First-principles data

Compound  Symmetry  Theory  Electron effective mass m* [m0]
Sc4AlGaN6  C2/m  DFT-LDA  0.33